Computed values

With LDA+SOC, we obtain for a free-standing 2D crystal of Ge2SeTe (uniaxial ΔL/L_0 = -1% along the in-plane direction orthogonal to a shortest lattice vector) an E_vac − E_CBM of 3.89 eV.
Calculations on a free-standing 2D crystal of BSb (biaxially strained in plane by -1%) with DFT (PBEsol) yield an E_vac − E_CBM of 4.24 eV.
Calculations on a free-standing 2D crystal of InSbTe3 (uniaxial ε = +2% along the shortest lattice translation) with DFT (PBEsol) (remark: doubtful) yield an E_vac − E_CBM of 4.51 eV.
Calculations on a free-standing 2D crystal of SnSSe with DFT (PBEsol) (remark: doubtful) yield an E_vac − E_CBM of 5.76 eV.
Calculations on a free-standing 2D crystal of PbO (uniaxial ΔL/L_0 = -2.4% along the in-plane direction orthogonal to a shortest lattice vector) with r2SCAN meta-GGA yield an E_vac − E_CBM of 1.88 eV.
Calculations on a free-standing 2D crystal of Mo2SeTe3 with HSE06@PBE (remark: doubtful) yield an E_vac − E_CBM of 3.58 eV.
Calculations on a free-standing 2D crystal of TiNI (uniaxial ε = +4% along the shortest lattice translation) with PBE+U yield an E_vac − E_CBM of 5.11 eV.
Calculations on a free-standing 2D crystal of SnPtSe4 (uniaxial ΔL/L_0 = +2.4% along the in-plane direction orthogonal to a shortest lattice vector) with r2SCAN meta-GGA yield an E_vac − E_CBM of 4.74 eV.